Task: estimate the HSE06 on r²SCAN+rVV10 geometries result for Sr-doped m-HfO2 (P21/c), 3.12 cat% Sr, with 1.56% compensating O vacancies (epitaxial constraint: polar phase (111), biaxial strain -2%, orientation of lowest energy for this phase, 1 SQS, Hf31SrO63) (remark: not checked against measurements; the monoclinic phase is strongly distorted).
Answer: calculated energy gap (counting any defect levels) 5.64 eV

Q: What does LAK on r²SCAN geometries give for an O atom (bonded to 1 In, 1 Ga and 1 Zn; to 1 In, 1 Ga and 2 Zn without the defect; 2.65 Å from the defect) at an O vacancy holding one H (charge +1; as H on metal; the missing O was bonded to 1 In, 1 Ga and 1 Zn; nearest metals In at 2.0 Å, Zn at 2.0 Å, Ga at 3.4 Å, In at 3.6 Å and Zn at 4.1 Å) in InGaZnO4 in a low-density amorphous state at 4.75 g/cm³ (remark: such values missed their lab check; a learned potential made the glass; the sign means little, as η is near 1)?
A: The C_Q(¹⁷O) is -3.11 MHz.

Q: What does ωB97M-V//ωB97X-D3(BJ) give for the gas-phase ion-pair formation e⁻ + CoMe(CO)2 → CoMe(CO)⁻ + CO⁺ + e⁻ (remark: not checked against measurements; unsure, as CCSD(T) disagrees; spin-contaminated)?
A: The thermodynamic threshold (T = 0 K) is 13.93 eV.

Q: What does r2SCAN give for a near-interface V_O at the 4H-SiC(0001)/Al2O3 interface (interface 1 between 4H-SiC (Si face, (0001)) and amorphous Al2O3, 5.4 Å into the Al2O3, 3 Al nearest neighbours) (remark: one site in one model; includes a wider rearrangement of the stack; a lower structure may be missing; the same calculation in HSE06 missed its lab check)?
A: The effective correlation energy U (negative for negative-U behavior), charge state +1 is -0.60 eV.

Task: estimate the ωB97M(2)//PBE0-D3(BJ) result for the gas-phase reaction IrCl(PF3)2 + SiH4 → IrH(PF3)2 + SiH3Cl (remark: not checked against measurements).
Answer: ΔH(298 K) of reaction 51.1 kJ/mol

Task: estimate the r²SCAN on r²SCAN+rVV10 geometries result for the reaction C=C + HF → C(F)-CH of one molecule with one C=C bond in C96H54 model of a-C:H at 36 at% H (on average for 3 bonds taken as representative) (remark: the same calculation in r2SCAN+rVV10 missed its lab check on reaction energies; the glass is a bond-switching model).
Answer: reaction energy ΔE referenced to the isolated molecule and the bare glass, negative if favorable 0.28 eV

Q: What does LDA give for wurtzite AlN in which Ti replaces 2.08% of the cations and C replaces 2.08% of the anions (fully relaxed, single Al47TiCN47 SQS, single domain) (remark: the same calculation in r2SCAN+rVV10 missed its lab check)?
A: The piezo coefficient d33 is 6.3 pm/V, the piezo coefficient d31 is -2.6 pm/V, the piezo coefficient d15 is -3.0 pm/V and the d33,f (clamped film, along c) is 4.67 pm/V.

Task: estimate the LDA on r²SCAN+rVV10 geometries result for Si in place of Hf at the 180° domain wall on (010) in polar orthorhombic (Pca21) Hf0.5Zr0.5O2 (with the tetragonal pattern reversed and the polar layers in register, which is locally Pbca, cations ordered in planes that alternate along c, charge 0, defect at (0, 0, 0) of the non-polar parent's cell, one defect per 53 Å² of wall, wall moving with oxygen crossing the cation plane) (remark: not checked against measurements).
Answer: energy barrier for the domain wall to step through the defect in the easier direction 0.386 eV, energy barrier for the domain wall to step through the defect in the harder direction 0.744 eV, highest overall energy barrier for domain-wall motion past the defect in the easier direction 1.103 eV, E_a for domain-wall motion past the defect (overall, hard direction) 1.114 eV and ΔE‡ for motion of the undefected domain wall, same area of wall 0.766 eV

Q: What does r2SCAN give for Ge incorporated on the Si sublattice complexed with a N vacancy in β-trisilicon tetranitride [P6_3/m, hexagonal] (charge state -1, at the N site coordinated by 3 Si at 1.73–1.74 Å) (remark: the vacancy's electrons may be shared out unevenly)?
A: The average Bader charge of 2 N atoms 3.0 Å from the defect center is -2.32 e, the Bader charge on a single Si atom at 3.0 Å from the defect centre is 3.10 e, the Bader charge on a single N atom at 3.1 Å from the defect centre is -2.31 e, the Bader charge on a single Si atom at 3.2 Å from the defect centre is 3.11 e, the Bader charge on a single N atom at 3.5 Å from the defect centre is -2.32 e and the Bader charge on a single Si atom at 3.8 Å from the defect centre is 3.12 e.

Task: estimate the rev-vdW-DF2 result for CH3C adlayer/ε-TaN(10-11) (N-terminated) (simulation cell of 1.12 nm² in the surface plane) (remark: the surface itself rearranges).
Answer: electron work function at a surface coverage of 10.7 nm⁻² 2.90 eV and adsorbate Bader charge, averaged over the adlayer, at 10.7 adsorbates/nm² -0.29 e

Q: What does r2SCAN give for an unsupported (100) film with a thickness of 3.04 nm, made of elemental rhodium [Fm-3m, cubic] (16 atomic layers thick, [011] transport at 300 K, states projected onto atom-centered spheres)?
A: The relative contribution of atomic layer 1 from the top to the ballistic conductance is 7.1 %, the relative contribution of atomic layer 2 from the top to the ballistic conductance is 6.6 %, the relative contribution of atomic layer 3 from the top to the ballistic conductance is 5.7 %, the relative contribution of atomic layer 4 from the top to the ballistic conductance is 6.3 %, the relative contribution of atomic layer 5 from the top to the ballistic conductance is 6.0 % and the relative contribution of atomic layer 6 from the top to the ballistic conductance is 5.9 %.

Q: What does rev-vdW-DF2//r²SCAN+rVV10 give for H2O adsorbed on hydroxylated monoclinic ZrO2(-111), with 4.5 bridging OH per nm² (coverage 0.75 per nm², intact) (remark: not checked against measurements; a bond of the surface opens)?
A: The binding energy to the surface (negative if bound) is -1.09 eV.

Q: What does ωB97M-V/C-PCM//B3LYP-D4 give for the H2PO4⁻-assisted reaction SiF3-OSi(OH)3 + H2O (aq, Si-O cleavage, SiO2 cluster model) (3 additional explicit water molecules, 1 M etchant, associative mechanism) (remark: this method missed its lab check; in ωB97M-V/SMD it lies below a neighboring minimum, so is no barrier from that side)?
A: The free energy of the hydrogen-transfer transition state TS2 with respect to the isolated reactants at 25 °C is -12.6 kJ/mol and the ΔG‡ for H transfer via TS3 measured from the separated reactants at 25 °C is 19.7 kJ/mol.

Q: What does RPBE on rescaled r²SCAN geometries give for a free-standing 1.18 nm thick (001) film of NbAs [I41md] (8 atomic layers, unlike faces with the top one Nb-terminated, with 8.3 N atoms/nm² adsorbed in an ordered layer on the top face, 300 K, current along the more conductive in-plane <100> axis) (remark: not checked against measurements)?
A: The Sharvin conductance per unit width with E_F shifted by -0.2 eV is 7.58 G₀/nm, the Sharvin conductance per unit width with E_F shifted by -0.1 eV is 7.73 G₀/nm, the Sharvin conductance per unit width with E_F shifted by +0.1 eV is 4.96 G₀/nm and the Sharvin conductance per unit width with E_F shifted by +0.2 eV is 4.37 G₀/nm.

Q: What does optB86b-vdW on r²SCAN geometries give for interstitial Ta diffusion in tungsten silicide [I4/mmm, tetragonal] (remark: not checked against measurements; may not be converged with the cell's size)?
A: The highest saddle-point energy along the Ta diffusion path relative to bulk Ta is 9.44 eV.

Task: estimate the DD-PBE0 on HSE06 geometries result for Li incorporated on the Ga sublattice in gallium mononitride (charge -1, spin 1/2, about C3v symmetry, nucleus: Ga with 4 N at 1.94 to 1.95 Å, 4.37 Å from the atom with the most spin, mean of 6 alike) (remark: the isotropic part lacks core polarization).
Answer: ⁶⁹Ga isotropic hyperfine coupling -7.18 MHz and dipolar hyperfine coupling T(⁶⁹Ga) (A∥ = A_iso + 2T) 0.87 MHz

Q: What does rev-vdW-DF2 give for the band of the Si-H stretch of SiH bonded to Cl and two O (one mode per cell) at the reacting site after the step O-SiHCl2* + H2O → O-SiHCl(OH)* + HCl (earlier: SiHCl3 binds at O-H and loses Cl as HCl) on amorphous SiO2 surface model (OH coverage = 4.1 nm⁻²) (lateral cell size 1.5 nm²) (remark: one small patch, and a learned potential made the glass; the product may have lower forms)?
A: The mean bond length ⟨r⟩ of the stretching bonds is 1.474 Å.

Task: estimate the r²SCAN with HSE06 band edges result for the Cl interstitial in zinc-blende boron monophosphide [F-43m, cubic] (at the chemical-potential limit giving the lowest formation energy, Δμ(Cl) = -1.2 eV (elemental reference)) (remark: a lower state may be missing; not converged with the cell's size; not checked against measurements).
Answer: E_form at the VBM (q = -1) 11.23 eV

Task: estimate the ωB97X-D3(BJ) result for the gas-phase oxidative addition Pt(CH3)2(cod) + H2O → PtH(CH3)2(cod)(OH) (cod: 1,5-cyclooctadiene).
Answer: Hirshfeld charge of Pt in the first reactant 0.36 e, length of the reacting O–H bond in the second reactant 0.96 Å, BO_Mayer(O–H) of the reacting bond in reactant 2 1.00 and oxygen partial charge in reactant 2 (Hirshfeld scheme) -0.33 e

Task: estimate the rev-vdW-DF2 result for one Re atom on a substrate-free 1H-TaS2 single layer with an isolated S vacancy in the upper atomic plane of S (as-landed position, atom supplied from below) (remark: the same calculation in r2SCAN+rVV10 missed its lab check).
Answer: signed height from the midplane of the layer, positive above -1.19 Å

Task: estimate the HSE06 result for a Zr vacancy in zircon-type ZrSiO4 (charge +1, spin 1/2, about C1 symmetry, nucleus: O with 2 O at 1.42 to 1.43 Å, part of the defect, 2.97 Å from the atom with the most spin) (remark: the state is in doubt).
Answer: ¹⁷O A-tensor eigenvalue of smallest magnitude -0.34 MHz, ¹⁷O HFC principal value A_ii (second largest in magnitude) 0.68 MHz, ¹⁷O HFC principal value A_ii (greatest in magnitude) 0.73 MHz and A_iso^core(¹⁷O) 0.01 MHz

Task: estimate the r²SCAN+rVV10//rev-vdW-DF2 result for the surface reaction CH3NC(CH3)NC* + O* ⟶ CH2NC(CH3)NC* + OH* on the Ru(0001) slab (remark: not checked against measurements).
Answer: ΔE_rxn (species adsorbed separately) 0.44 eV

Task: estimate the HISS result for S on Si's site next to a vacancy of Si in diamond cubic Si [Fd-3m] (net spin 1 μB at charge +1 and 0 μB at charge 0) (remark: the spin is unsure).
Answer: configuration-coordinate difference ΔQ between the q = +1 and q = 0 equilibrium geometries 4.20 amu^½ Å and largest single-atom relaxation between charge states +1 and 0 0.44 Å

Task: estimate the HISS result for P on O's site in monoclinic HfO2 [P21/c] (on the O site with 4 Hf neighbours at a mean 2.20 Å, net spin 0 μB at charge +5 and 1 μB at charge +4, in a metastable form at charge +5) (remark: it has rearranged away from the named sites; one charge is never the lowest (negative U); an unsure charge correction; such values missed their lab check).
Answer: structural relaxation energy of the q = +5 state from the atomic positions of the q = +4 state 2.38 eV and structural relaxation energy of the q = +4 state from the atomic positions of the q = +5 state 2.54 eV

Task: estimate the r2SCAN result for tetragonal Hf0.5Zr0.5O2 (P42/nmc) (epitaxial constraint: polar phase (101), biaxial strain -3%, orientation of lowest energy for this phase, 1 SQS, Hf16Zr16O64) (remark: the same calculation in r2SCAN+rVV10 missed its lab check; functionals disagree widely; the atoms moved further after the cell was relaxed, which leaves some stress).
Answer: average clamped static dielectric constant 65.9, strain-clamped static relative permittivity normal to the film, c axis at about 45° to the normal 100.3, smallest principal component of the clamped static dielectric tensor 16.9, intermediate principal component of the static permittivity tensor (clamped) 37.1 and ε_max^S (static, largest principal value) 143.6

Task: estimate the scalar-relativistic r²SCAN result for a free pair of neutral copper and platinum atoms (lowest-energy electronic solution found, interaction potential in units of the bare nucleus–nucleus Coulomb energy) (remark: not checked against measurements; lacks spin-orbit coupling, which matters here).
Answer: ratio of the interatomic potential to the unscreened nuclear Coulomb repulsion at 1.6 Å 0.000324, ratio of the interatomic potential to the unscreened nuclear Coulomb repulsion at 1.8 Å 1.11e-05, ratio of the interatomic potential to the unscreened nuclear Coulomb repulsion at 2 Å -0.000129 and ratio of the interatomic potential to the unscreened nuclear Coulomb repulsion at 2.2 Å -0.000182

Q: What does HSE06 on r²SCAN geometries give for an O atom (neighbours Ga at 1.85 Å (which has 4 O), Ga at 2.02 Å (5 O), In at 2.04 Å (4 O); 2.77 Å from the defect) at interstitial H (charge -1; as H on metal; nearest metals In at 1.8 Å, In at 2.2 Å, Ga at 2.6 Å, In at 2.8 Å and In at 3.4 Å) in amorphous mixed oxide of indium, gallium and zinc in the atomic proportions 3:1:1 (remark: such values missed their lab check; a learned potential made the glass; usually not the lowest form at this charge; includes a lasting rearrangement of the glass)?
A: The C_Q(¹⁷O) is 5.28 MHz and the asymmetry parameter η of the electric field gradient tensor is 0.36.

Q: What does binary-encounter-Bethe (BEB) theory on Hartree-Fock orbitals with an ωB97M-V threshold give for gaseous Se(vinyl) (name: vinylselenium) (remark: not checked against measurements)?
A: The electron-impact total ionization cross section (TICS) at 10 eV is 0.241 Å², the electron-impact total ionization cross section (TICS) at 12 eV is 0.880 Å², the electron-impact total ionization cross section (TICS) at 15 eV is 2.14 Å², the electron-impact total ionization cross section (TICS) at 20 eV is 4.10 Å², the electron-impact total ionization cross section (TICS) at 30 eV is 6.75 Å² and the electron-impact total ionization cross section (TICS) at 50 eV is 8.67 Å².

Task: estimate the ωB97X-D3(BJ) result for gaseous SiFClBr⁻ (singlet, anion of: bromochlorofluorosilyl radical).
Answer: energy of zero-point vibrations 0.127 eV

Task: estimate the rev-vdW-DF2 result for the bond-breaking step that turns adsorbed CH3CH2C into adsorbed CH3CHC plus hydrogen adatom on Co/Si-terminated CoSi(100) (remark: not checked against measurements).
Answer: ΔE_rxn (species adsorbed separately) 0.36 eV

Task: estimate the PBE0-D3(BJ)/SMD//B3LYP-D4 result for the cleavage of the Si–F bond by water, assisted by H3PO4, in the Si(SiH3)3–F cluster model of halogen-etched silicon in aqueous solution (direct reaction in 1 M etchant without forming an adduct, 3 extra explicit solvent waters) (remark: this method missed its lab check).
Answer: relative Gibbs energy of the pre-reactive complex (25 °C, separated reactants as zero) 23.1 kJ/mol, ΔG‡ relative to separated reactants (Si–O forming, Si–F breaking, 4 H transfers, 25 °C) 73.9 kJ/mol and Gibbs free energy change from the separated reactants to the product complex at 25 °C 17.8 kJ/mol

Task: estimate the HISS result for a Si dangling bond back-bonded to three Si atoms near the SiO2/Si(001) interface (0.7 Å into the Si from interface 2, total charge +1, reaction: Si-H + H on an anion → bare Si + H2) (remark: one path at one site in one model; an end point may not be fully relaxed; the reactants have a lower arrangement; the same calculation in HSE06 missed its lab check).
Answer: forward reaction barrier 0.49 eV and reaction energy 0.16 eV